TaN [P-62m], dilute H solute | DFT (r2SCAN) | ΔH_sol(H on N site): 1.64 eV | E_sol(H_N) at the solubility limit: 1.68 eV | ΔV per H-for-N substitution: -0.8 Å3
Ta2MgN3 [P63/mcm], hydrogen dissolved at low concentration | DFT (LDA) | ΔH_sol(H on N site): 1.34 eV | E_sol(H_N) at the solubility limit: 1.80 eV | ΔV per H-for-N substitution: 0.9 Å3